First-principles data

formula & case & method & median free path (heat carriers) [nm] & median speed (heat carriers) [km/s] & median lifetime (heat carriers) [ps] \\
\hline
CuAu-ordered InAlAs$_{2}$ & for T = 300 K & r²SCAN+rVV10 & 200 & 2.3 & 82 \\